Relaxed structures from a DFT study of these cases:
- atomic P on the Si-terminated NbSi2(10-12) surface; 1.0 P atoms/nm²
- subsurface interstitial P under the Si-terminated NbSi2(10-12) surface; 1.0 P atoms/nm²
- inward diffusion of P at the Si-terminated NbSi2(10-12) surface; 1.0 P atoms/nm²
- outward diffusion of P at the Si-terminated NbSi2(10-12) surface; 1.0 P atoms/nm²
- the transition state for diffusion of P into the Si-terminated NbSi2(10-12) surface; 1.0 P atoms/nm²

They can include metastable forms, forms that only their symmetry keeps from distorting, and reference structures, such as a clean host or a free molecule. Many lattices were held, and may come from another functional. Learned potentials proposed many of the starting structures, and made any amorphous part.

A slab (24 Nb, 1 P and 52 Si atoms), relaxed in rev-vdW-DF2 with the first 24 atoms held:
77
Lattice="9.6135 0 0 0 10.6258 0 0 0 23.9" pbc="T T F"
Si 1.15 6.619 5.537
Si 5.957 6.619 5.537
Si 3.553 10.208 5.5
Si 8.36 10.208 5.5
Si 2.403 2.51 5.987
Si 7.21 2.51 5.987
Si 3.657 5.579 6.362
Si 8.464 5.579 6.362
Nb 1.202 9.098 6.381
Nb 6.008 9.098 6.381
Nb 0 1.47 6.812
Nb 4.807 1.47 6.812
Nb 1.202 4.468 7.243
Nb 6.008 4.468 7.243
Si 3.657 7.987 7.262
Si 8.464 7.987 7.262
Si 2.403 0.43 7.637
Si 7.21 0.43 7.637
Si 3.553 3.358 8.124
Si 8.36 3.358 8.124
Si 1.15 6.947 8.087
Si 5.957 6.947 8.087
Si 0 9.874 8.573
Si 4.807 9.874 8.573
Si 1.258 2.302 8.938
Si 6.057 2.296 8.953
Nb 3.598 5.833 8.966
Nb 8.406 5.824 8.974
Nb 2.387 8.841 9.401
Nb 7.2 8.827 9.41
Nb 3.604 1.194 9.849
Si 1.241 4.717 9.809
Si 6.054 4.714 9.821
Nb 8.409 1.198 9.853
Si 4.804 7.797 10.205
Si 9.601 7.814 10.231
Si 1.14 0.105 10.719
Si 5.946 0.095 10.712
Si 3.596 3.669 10.682
Si 8.319 3.677 10.704
Si 7.192 6.623 11.125
Si 2.355 6.734 11.064
Si 3.664 9.666 11.537
Nb 1.215 2.629 11.591
Nb 5.952 2.565 11.611
Si 8.464 9.669 11.558
Nb 4.8 5.636 11.927
Nb 9.586 5.595 11.937
Nb 6.004 8.541 12.402
Si 3.609 1.413 12.526
Si 8.49 1.451 12.459
Nb 1.181 8.593 12.481
Si 2.444 4.812 12.555
Si 7.116 4.548 12.81
Si 1.164 0.441 13.318
Si 5.99 0.372 13.271
Si 3.49 7.406 13.297
Si 8.32 7.441 13.308
Si 9.406 3.464 13.662
Si 4.782 3.02 14.095
P 2.021 3.186 14.105
Nb 3.625 9.847 14.112
Nb 8.356 9.913 14.12
Si 1.163 6.453 14.158
Si 5.968 6.415 14.261
Nb 7.266 2.288 14.55
Nb 3.55 5.199 14.897
Nb 8.374 5.335 14.945
Si 6.024 8.974 15.074
Si 1.21 9.331 15.194
Nb 2.659 1.346 15.414
Si 0.054 1.11 15.517
Si 5.275 0.888 15.57
Si 5.985 4.415 15.729
Si 4.093 7.605 15.683
Si 8.988 7.778 15.662
Si 1.147 4.706 15.878

A slab (24 Nb, 1 P and 52 Si atoms), relaxed in rev-vdW-DF2 with the first 24 atoms held:
77
Lattice="9.6135 0 0 0 10.6258 0 0 0 23.9" pbc="T T F"
Si 1.15 6.619 5.537
Si 5.957 6.619 5.537
Si 3.553 10.208 5.5
Si 8.36 10.208 5.5
Si 2.403 2.51 5.987
Si 7.21 2.51 5.987
Si 3.657 5.579 6.362
Si 8.464 5.579 6.362
Nb 1.202 9.098 6.381
Nb 6.008 9.098 6.381
Nb 0 1.47 6.812
Nb 4.807 1.47 6.812
Nb 1.202 4.468 7.243
Nb 6.008 4.468 7.243
Si 3.657 7.987 7.262
Si 8.464 7.987 7.262
Si 2.403 0.43 7.637
Si 7.21 0.43 7.637
Si 3.553 3.358 8.124
Si 8.36 3.358 8.124
Si 1.15 6.947 8.087
Si 5.957 6.947 8.087
Si 0 9.874 8.573
Si 4.807 9.874 8.573
Si 1.255 2.303 8.93
Si 6.057 2.304 8.934
Nb 3.601 5.835 8.975
Nb 8.399 5.833 8.98
Nb 2.392 8.825 9.413
Nb 7.198 8.823 9.421
Nb 3.602 1.198 9.835
Nb 8.4 1.197 9.838
Si 1.246 4.713 9.823
Si 6.057 4.716 9.824
Si 4.808 7.806 10.239
Si 9.6 7.805 10.219
Si 1.139 0.107 10.711
Si 5.949 0.093 10.716
Si 3.552 3.684 10.676
Si 8.354 3.685 10.682
Si 2.378 6.625 11.126
Si 7.175 6.632 11.153
Nb 1.201 2.59 11.565
Nb 6.005 2.59 11.566
Si 3.658 9.7 11.555
Si 8.454 9.686 11.578
Nb 4.805 5.587 11.955
Nb 9.596 5.589 11.971
Si 3.669 1.486 12.446
Si 8.467 1.471 12.438
Nb 1.199 8.596 12.391
Nb 5.971 8.56 12.489
Si 7.205 4.545 12.818
Si 2.421 4.552 12.781
Si 1.186 0.415 13.32
Si 5.973 0.448 13.259
Si 3.533 7.46 13.251
Si 8.331 7.461 13.278
Si 9.606 3.331 13.772
Si 4.789 3.356 13.824
Si 1.278 6.502 13.992
Nb 3.563 9.938 14.124
Si 6.033 6.4 14.224
Nb 8.406 9.908 14.185
Nb 7.207 2.353 14.515
Nb 2.395 2.335 14.563
Nb 3.532 5.343 14.969
Nb 8.469 5.295 14.979
Si 1.214 8.987 15.043
Si 6.003 9.387 15.191
Si 0.051 1.29 15.315
Si 4.901 1.251 15.341
Si 4.336 7.751 15.566
P 1.15 4.175 15.744
Si 5.988 4.414 15.716
Si 8.539 7.74 15.699
Si 1.267 6.601 16.35

A slab (24 Nb, 1 P and 52 Si atoms), relaxed in rev-vdW-DF2 with the first 24 atoms held:
77
Lattice="9.6135 0 0 0 10.6258 0 0 0 23.9" pbc="T T F"
Si 1.15 6.619 5.537
Si 5.957 6.619 5.537
Si 3.553 10.208 5.5
Si 8.36 10.208 5.5
Si 2.403 2.51 5.987
Si 7.21 2.51 5.987
Si 3.657 5.579 6.362
Si 8.464 5.579 6.362
Nb 1.202 9.098 6.381
Nb 6.008 9.098 6.381
Nb 0 1.47 6.812
Nb 4.807 1.47 6.812
Nb 1.202 4.468 7.243
Nb 6.008 4.468 7.243
Si 3.657 7.987 7.262
Si 8.464 7.987 7.262
Si 2.403 0.43 7.637
Si 7.21 0.43 7.637
Si 3.553 3.358 8.124
Si 8.36 3.358 8.124
Si 1.15 6.947 8.087
Si 5.957 6.947 8.087
Si 0 9.874 8.573
Si 4.807 9.874 8.573
Si 1.255 2.303 8.93
Si 6.058 2.301 8.937
Nb 3.598 5.832 8.975
Nb 8.4 5.83 8.978
Nb 2.391 8.828 9.413
Nb 7.197 8.825 9.419
Nb 3.596 1.198 9.837
Nb 8.402 1.197 9.836
Si 1.25 4.707 9.821
Si 6.052 4.712 9.829
Si 4.796 7.804 10.217
Si 9.602 7.806 10.214
Si 1.139 0.107 10.717
Si 5.945 0.102 10.73
Si 3.56 3.689 10.684
Si 8.346 3.682 10.69
Si 2.379 6.621 11.13
Si 7.184 6.617 11.149
Nb 1.204 2.59 11.569
Nb 6.003 2.591 11.574
Si 3.66 9.697 11.568
Si 8.457 9.699 11.567
Nb 4.809 5.604 11.971
Nb 9.601 5.581 11.959
Si 3.671 1.486 12.445
Si 8.462 1.477 12.436
Nb 1.195 8.591 12.398
Nb 5.983 8.56 12.418
Si 2.422 4.551 12.783
Si 7.196 4.565 12.827
Si 8.372 7.473 13.222
Si 1.203 0.405 13.335
Si 5.995 0.399 13.33
Si 3.527 7.462 13.26
Si 4.792 3.348 13.834
Si 9.601 3.338 13.769
Si 1.261 6.486 14
Nb 3.584 9.911 14.16
Nb 8.402 9.906 14.168
Si 5.98 6.469 14.296
Nb 7.206 2.354 14.516
Nb 2.391 2.345 14.561
Nb 3.534 5.328 14.983
Nb 8.458 5.298 14.982
Si 1.176 8.939 15.044
Si 6.002 8.982 15.045
Si 0.041 1.285 15.303
Si 4.864 1.307 15.317
Si 8.231 7.733 15.645
Si 5.981 4.413 15.718
Si 3.991 7.752 15.668
P 1.146 4.187 15.752
Si 1.168 6.598 16.356

A slab (24 Nb, 1 P and 52 Si atoms), relaxed in rev-vdW-DF2 with the first 24 atoms held:
77
Lattice="9.6135 0 0 0 10.6258 0 0 0 23.9" pbc="T T F"
Si 1.15 6.619 5.537
Si 5.957 6.619 5.537
Si 3.553 10.208 5.5
Si 8.36 10.208 5.5
Si 2.403 2.51 5.987
Si 7.21 2.51 5.987
Si 3.657 5.579 6.362
Si 8.464 5.579 6.362
Nb 1.202 9.098 6.381
Nb 6.008 9.098 6.381
Nb 0 1.47 6.812
Nb 4.807 1.47 6.812
Nb 1.202 4.468 7.243
Nb 6.008 4.468 7.243
Si 3.657 7.987 7.262
Si 8.464 7.987 7.262
Si 2.403 0.43 7.637
Si 7.21 0.43 7.637
Si 3.553 3.358 8.124
Si 8.36 3.358 8.124
Si 1.15 6.947 8.087
Si 5.957 6.947 8.087
Si 0 9.874 8.573
Si 4.807 9.874 8.573
Si 1.251 2.304 8.929
Si 6.058 2.305 8.937
Nb 3.594 5.833 8.977
Nb 8.4 5.832 8.979
Nb 2.392 8.823 9.413
Nb 7.196 8.826 9.412
Nb 3.594 1.202 9.836
Nb 8.406 1.2 9.837
Si 1.252 4.719 9.828
Si 6.047 4.72 9.813
Si 4.796 7.804 10.229
Si 9.605 7.798 10.213
Si 1.138 0.093 10.731
Si 5.946 0.108 10.72
Si 3.561 3.695 10.703
Si 8.373 3.687 10.667
Si 7.181 6.64 11.134
Si 2.392 6.611 11.159
Nb 1.204 2.584 11.556
Nb 6.028 2.619 11.579
Si 3.643 9.697 11.561
Si 8.462 9.682 11.551
Nb 4.836 5.599 11.977
Nb 9.593 5.592 11.973
Si 8.49 1.446 12.438
Si 3.643 1.485 12.429
Nb 1.187 8.56 12.398
Nb 5.975 8.586 12.436
P 7.204 4.576 12.747
Si 2.39 4.555 12.803
Si 8.337 7.479 13.236
Si 5.969 0.408 13.286
Si 3.539 7.445 13.282
Si 1.169 0.383 13.367
Si 0.013 3.297 13.812
Si 4.775 3.335 13.829
Nb 3.575 9.904 14.144
Nb 8.36 9.93 14.158
Si 1.164 6.479 14.287
Si 5.979 6.51 14.359
Nb 2.401 2.336 14.529
Nb 7.204 2.347 14.46
Nb 3.604 5.309 14.944
Nb 8.384 5.286 14.857
Si 1.179 8.936 15.027
Si 5.988 8.953 15.099
Si 4.83 1.299 15.287
Si 0.05 1.336 15.368
Si 8.631 7.714 15.643
Si 1.161 4.418 15.68
Si 5.979 4.419 15.699
Si 3.898 7.728 15.703
Si 6.864 0.31 16.339

A slab (24 Nb, 1 P and 52 Si atoms), relaxed in rev-vdW-DF2 with the first 24 atoms held:
77
Lattice="9.6135 0 0 0 10.6258 0 0 0 23.9" pbc="T T F"
Si 1.15 6.619 5.537
Si 5.957 6.619 5.537
Si 3.553 10.208 5.5
Si 8.36 10.208 5.5
Si 2.403 2.51 5.987
Si 7.21 2.51 5.987
Si 3.657 5.579 6.362
Si 8.464 5.579 6.362
Nb 1.202 9.098 6.381
Nb 6.008 9.098 6.381
Nb 0 1.47 6.812
Nb 4.807 1.47 6.812
Nb 1.202 4.468 7.243
Nb 6.008 4.468 7.243
Si 3.657 7.987 7.262
Si 8.464 7.987 7.262
Si 2.403 0.43 7.637
Si 7.21 0.43 7.637
Si 3.553 3.358 8.124
Si 8.36 3.358 8.124
Si 1.15 6.947 8.087
Si 5.957 6.947 8.087
Si 0 9.874 8.573
Si 4.807 9.874 8.573
Si 1.251 2.304 8.929
Si 6.058 2.305 8.936
Nb 3.594 5.834 8.978
Nb 8.4 5.832 8.979
Nb 2.39 8.824 9.413
Nb 7.196 8.826 9.413
Nb 3.594 1.202 9.836
Nb 8.405 1.2 9.837
Si 1.251 4.719 9.827
Si 6.046 4.719 9.813
Si 4.796 7.807 10.226
Si 9.603 7.8 10.213
Si 1.138 0.094 10.73
Si 5.947 0.107 10.723
Si 3.562 3.696 10.702
Si 8.374 3.687 10.667
Si 7.182 6.639 11.135
Si 2.39 6.61 11.158
Nb 1.204 2.585 11.555
Nb 6.03 2.617 11.581
Si 3.642 9.697 11.561
Si 8.46 9.683 11.557
Nb 4.836 5.6 11.977
Nb 9.594 5.593 11.973
Si 8.489 1.448 12.438
Si 3.647 1.487 12.428
Nb 1.186 8.559 12.399
Nb 5.971 8.584 12.434
P 7.204 4.575 12.746
Si 2.39 4.557 12.801
Si 8.333 7.479 13.24
Si 5.964 0.403 13.298
Si 3.538 7.447 13.274
Si 1.176 0.382 13.357
Si 0.011 3.298 13.809
Si 4.78 3.34 13.819
Nb 3.575 9.903 14.145
Nb 8.358 9.937 14.166
Si 1.163 6.484 14.289
Si 5.978 6.504 14.373
Nb 2.402 2.343 14.523
Nb 7.207 2.338 14.467
Nb 3.603 5.306 14.946
Nb 8.384 5.285 14.852
Si 1.175 8.942 15.03
Si 5.984 8.925 15.093
Si 4.8 1.322 15.289
Si 0.075 1.331 15.357
Si 8.624 7.711 15.647
Si 1.16 4.423 15.677
Si 5.977 4.401 15.7
Si 3.852 7.729 15.696
Si 6.788 0.293 16.325

A slab (24 Nb, 1 P and 52 Si atoms), relaxed in rev-vdW-DF2 with the first 24 atoms held:
77
Lattice="9.6135 0 0 0 10.6258 0 0 0 23.9" pbc="T T F"
Si 1.15 6.619 5.537
Si 5.957 6.619 5.537
Si 3.553 10.208 5.5
Si 8.36 10.208 5.5
Si 2.403 2.51 5.987
Si 7.21 2.51 5.987
Si 3.657 5.579 6.362
Si 8.464 5.579 6.362
Nb 1.202 9.098 6.381
Nb 6.008 9.098 6.381
Nb 0 1.47 6.812
Nb 4.807 1.47 6.812
Nb 1.202 4.468 7.243
Nb 6.008 4.468 7.243
Si 3.657 7.987 7.262
Si 8.464 7.987 7.262
Si 2.403 0.43 7.637
Si 7.21 0.43 7.637
Si 3.553 3.358 8.124
Si 8.36 3.358 8.124
Si 1.15 6.947 8.087
Si 5.957 6.947 8.087
Si 0 9.874 8.573
Si 4.807 9.874 8.573
Si 1.244 2.301 8.934
Si 6.059 2.305 8.908
Nb 3.594 5.834 8.962
Nb 8.401 5.841 8.976
Nb 2.391 8.826 9.414
Nb 7.2 8.819 9.415
Nb 8.42 1.197 9.828
Si 1.228 4.706 9.814
Nb 3.605 1.197 9.85
Si 6.066 4.719 9.86
Si 4.799 7.797 10.208
Si 9.586 7.804 10.219
Si 1.132 0.09 10.741
Si 5.947 0.092 10.676
Si 3.523 3.683 10.667
Si 8.32 3.704 10.732
Si 2.382 6.612 11.139
Si 7.175 6.568 11.187
Nb 6.006 2.551 11.486
Nb 1.197 2.582 11.564
Si 3.641 9.682 11.579
Si 8.461 9.697 11.573
Nb 0.027 5.624 11.938
Nb 4.742 5.614 11.939
Si 8.412 1.519 12.433
Nb 1.182 8.566 12.402
Nb 5.988 8.588 12.389
Si 3.634 1.462 12.488
Si 2.358 4.579 12.782
Si 5.941 0.443 13.195
Si 8.339 7.428 13.251
Si 3.539 7.48 13.278
Si 1.177 0.378 13.425
Si 4.833 3.457 13.497
Si 9.47 3.452 13.682
Si 5.997 6.37 14.119
Nb 3.638 9.908 14.174
Nb 8.347 9.94 14.17
Si 1.201 6.5 14.258
Nb 7.151 2.396 14.533
Nb 2.34 2.461 14.502
Nb 3.615 5.251 14.932
Nb 8.391 5.371 14.972
Si 6.066 8.696 15.02
Si 1.23 8.94 15.035
Si 9.593 1.514 15.317
Si 5.764 0.478 15.622
Si 4.667 2.684 15.742
Si 1.112 4.483 15.671
P 6.155 4.549 15.708
Si 3.961 7.657 15.696
Si 8.665 7.806 15.682
Si 7.93 0.587 16.652
